Simulation summary

Be₃ZnSe₄ in P4̄3m, No. 215, 600 K by r²SCAN → cubic forces at classical thermal displacements percent of harmonic 23, four phonon percent of heat carrying phonons scattering 14, tunnelling percent of conductivity 1